C4Br4S3 (P-1), +0.75% biaxial strain parallel to (010) by rVV10 (remark: doubtful) => direction-averaged hole mass m_h (harmonic mean) 2.545 m_0
KLaSn2O6 (I-42m), +2% (001) biaxial strain, out-of-plane dimension fixed by PBEsol (remark: doubtful) => direction-averaged hole mass m_h (harmonic mean) 1.348 m_0
KNaCeCl6 (Cm) by r2SCAN (remark: doubtful) => direction-averaged hole mass m_h (harmonic mean) 3.691 m_0
C4H5AsO4S (P-1) by BEEF-vdW => direction-averaged hole mass m_h (harmonic mean) 2.181 m_0